Relaxed structures from a DFT study of these cases:
- a 2-atom Pt cluster on monolayer MoTe2
- a single Pt adatom on monolayer MoTe2
- a 3-atom Pt cluster on monolayer MoTe2
- a 4-atom Pt cluster on monolayer MoTe2
- a 5-atom Pt cluster on monolayer MoTe2
- a 6-atom Pt cluster on monolayer MoTe2

They can include metastable forms and reference structures, such as a clean host or a free molecule. Learned potentials proposed many of the starting structures, and made any amorphous part.

A slab (Mo16Pt6Te32), relaxed in PBEsol:
54
Lattice="13.9651 0 0 6.9826 12.0942 0 0 0 21.7983" pbc="T T F"
Te 1.736 0.997 1.937
Te 5.218 1.006 1.91
Te 8.727 1.009 1.92
Te 12.226 0.975 1.871
Te 3.493 4.024 1.899
Te 13.994 4.032 1.864
Te 5.286 7.051 1.947
Te 15.739 7.057 1.9
Te 7.006 10.085 1.949
Te 10.45 10.07 1.928
Te 13.96 10.061 1.875
Te 17.477 10.094 1.95
Te 6.971 4.038 1.96
Te 8.758 7.047 2.009
Te 12.178 7.046 1.954
Te 10.429 4.067 2.119
Mo 13.933 0.021 3.74
Mo 10.499 0.057 3.743
Mo 12.357 2.936 3.685
Mo 5.205 3.016 3.728
Mo 15.715 3.036 3.717
Mo 3.512 6.029 3.712
Mo 13.981 6.026 3.686
Mo 5.267 9.075 3.743
Mo 12.223 9.095 3.712
Mo 15.693 9.072 3.711
Mo 10.474 12.08 3.728
Mo 13.955 12.064 3.685
Mo 8.562 2.911 3.794
Mo 7.003 6.041 3.797
Mo 8.73 9.082 3.777
Mo 10.489 6.203 3.876
Te 10.498 3.951 5.306
Te 1.754 1.011 5.524
Te 5.239 0.989 5.516
Te 3.469 4.026 5.534
Te 13.986 4.053 5.516
Te 15.742 7.045 5.502
Te 13.964 10.084 5.519
Te 17.46 10.073 5.513
Te 8.679 0.786 5.607
Te 12.199 1.045 5.631
Te 6.821 4.058 5.623
Te 5.204 7.071 5.551
Te 12.48 7.189 5.633
Te 6.975 10.117 5.559
Te 10.494 10.084 5.553
Te 8.607 7.152 5.718
Pt 10.626 5.994 6.901
Pt 8.689 2.951 6.969
Pt 11.272 2.692 7.481
Pt 12.964 4.728 7.697
Pt 9.818 4.402 8.731
Pt 11.621 6.069 9.324

A slab (Mo16Pt6Te32), relaxed in rev-vdW-DF2:
54
Lattice="14.1524 0 0 7.0762 12.2564 0 0 0 22.0907" pbc="T T F"
Te 12.39 0.987 1.921
Te 3.542 4.082 1.945
Te 14.183 4.086 1.912
Te 15.951 7.153 1.949
Te 14.149 10.196 1.92
Te 1.759 1.009 1.98
Te 5.286 1.018 1.957
Te 8.842 1.013 1.959
Te 7.059 4.093 2.001
Te 5.356 7.147 1.997
Te 12.346 7.146 1.999
Te 7.096 10.219 1.998
Te 10.589 10.208 1.973
Te 17.712 10.227 1.996
Te 10.573 4.12 2.138
Te 8.873 7.146 2.056
Mo 12.509 2.982 3.73
Mo 14.17 6.111 3.739
Mo 14.14 12.223 3.736
Mo 14.124 0.02 3.794
Mo 10.635 0.051 3.793
Mo 8.688 2.954 3.827
Mo 1.781 3.072 3.767
Mo 5.274 3.057 3.78
Mo 3.56 6.111 3.768
Mo 7.098 6.121 3.847
Mo 5.334 9.197 3.8
Mo 8.846 9.207 3.83
Mo 12.388 9.225 3.761
Mo 15.907 9.195 3.765
Mo 10.61 12.243 3.781
Mo 10.63 6.27 3.92
Te 10.632 4 5.368
Te 1.776 1.027 5.587
Te 5.307 1.002 5.572
Te 3.517 4.08 5.594
Te 14.172 4.103 5.564
Te 15.952 7.141 5.563
Te 5.28 7.163 5.613
Te 10.633 10.222 5.612
Te 14.152 10.219 5.578
Te 17.693 10.211 5.577
Te 7.068 10.25 5.622
Te 8.792 0.816 5.653
Te 12.36 1.066 5.68
Te 6.933 4.1 5.671
Te 12.627 7.285 5.678
Te 8.74 7.237 5.769
Pt 10.781 6.053 6.978
Pt 8.809 2.988 7.063
Pt 11.419 2.746 7.578
Pt 13.168 4.752 7.792
Pt 9.947 4.467 8.834
Pt 11.806 6.119 9.415
